Crystal, Space group, System, Theory, Formation energy E_f of the most favorable Sb–Se swap defect [eV]
CuSbSe, #62, elements: Sb and Se, r²SCAN, 1.11